Computed values

With GGA-PBEsol, we obtain for the band of the Si-O stretch of OH bonded to Si (one mode per cell) at the reacting site before the step O-H* + SiMe3(NMe2) → O-SiMe3* + HNMe2 on α-quartz SiO2(10-10), vicinal silanol density 7.6 nm⁻² (A_cell = 1.3 nm²) a mean length of the stretching bonds of 1.646 Å.